Within CCSD(T)//ωB97X-D3(BJ), the abstraction SiH3N(CH3)2(g) + O(g) → SiH3N(CH2)(CH3)(g) + OH(g) (remark: the same calculation in ωB97M-V missed its lab check on activation energies) is found to have an activation enthalpy at 298 K (from separated reactants, triplet path) of 10.1 kJ/mol.
the gas-phase abstraction by Cl from Rh(N,N'-dimethylacetamidinate)(CO)2, giving Rh(CH3NC(CH3)NCH2)(CO)2 + HCl (Me-amd: N,N'-dimethylacetamidinate) was studied in r2SCAN-D4//ωB97X-D3(BJ) (remark: the same calculation in ωB97M-V missed its lab check on activation energies; the saddle lies below the separated products), where its activation enthalpy at 298 K (from separated reactants, doublet path) equals -101.9 kJ/mol.